According to PW91, RhCo (P3m1) (P3m1 order with 38% unlike pairs) has an electronic DOS in a window of about ±0.4 eV centered on the Fermi energy of 1.327 states/eV per atom, a spin polarization around the Fermi energy of -15.85 % and a highest spin magnetic moment among all atomic sites of 1.771 Bohr magnetons.

At the PET-OMAD-S (machine-learned potential) level, Ca2LaCP (P4mm, No. 99) shows a modulus of rigidity (Hill average) of 19.98 GPa, a polycrystalline Young's modulus (Hill) of 52.48 GPa, a C11 of 77.75 GPa, a C12 of 41.44 GPa, a C13 of 37.09 GPa and a C33 of 49.53 GPa.